First-principles data

MnTa (space group Pm-3m, no. 221); PBE; formation energy from the elements -0.24 eV atom⁻¹
cubic cesium perchlorate; HSE06; formation energy from the elements -0.64 eV atom⁻¹ [lab value: CsClO4 (H0_2, Pnma): formation enthalpy -434.4 kJ/mol (298.15 K)]